Computed values

PBE predicts that Ti₂N₂O (Cmc2₁, No. 36) (+1.2% [100]/[001] shear strain) has an energy relative to the unstrained cell of 0.186 meV/atom and a shear stress of 0.281 GPa.